Task: estimate the r2SCAN+D3(BJ) result for a substitutional bromine impurity at the oxygen site (3-fold site) in orthorhombic copper germanate [Pmma] (1 in 18) (remark: not the ground state).
Answer: net spin magnetic moment per cell 5 μB and highest spin magnetic moment among all atomic sites 0.710 μB

Task: estimate the DFT-PBEsol result for a substitutional nickel impurity at the cobalt site in CuCo<sub>3</sub>S<sub>8</sub> [R-3] (1 in 6) (remark: doubtful).
Answer: net spin magnetic moment per cell 0.418 μB

Task: estimate the DD-r2SCANH result for a neutral potassium vacancy defect (site 1 of 2) in dipotassium diselenide [P-62m] (36-atom cell) (remark: doubtful).
Answer: net spin magnetic moment per cell 1 μB

Task: estimate the DFT (LDA) result for a substitutional copper impurity at the magnesium site in SnSc<sub>2</sub>MgO<sub>6</sub> [R3] (1 in 4).
Answer: net spin magnetic moment per cell 0.999 μB and highest spin magnetic moment among all atomic sites 0.600 μB

Task: estimate the DFT-PBEsol result for Cd substituting for Ni in 2H-BaNiO3 [P63/mmc] (1 in 6) (remark: doubtful: the moment doesn't fit the electron count, so bands are partly filled on this k-mesh).
Answer: net spin magnetic moment per cell 1.851 μB and highest spin magnetic moment among all atomic sites 0.173 μB

Task: estimate the DFT-PBEsol result for a substitutional tungsten impurity at the indium site in roquesite (copper indium sulfide) (1 in 10).
Answer: net spin magnetic moment per cell 1.074 μB and highest spin magnetic moment among all atomic sites 0.508 μB

Task: estimate the DFT-PBEsol result for a substitutional vanadium impurity at the germanium site in rutile germanium dioxide [P4<sub>2</sub>/mnm] (1 in 8).
Answer: net spin magnetic moment per cell 1 μB and highest spin magnetic moment among all atomic sites 0.820 μB

Q: What does DFT-r2SCAN give for a neutral iodine vacancy defect (5-fold site) in MgLi<sub>2</sub>I<sub>4</sub> [Cmmm] (42-atom cell)?
A: The net spin magnetic moment per cell is 1 μB and the highest spin magnetic moment among all atomic sites is 0.236 μB.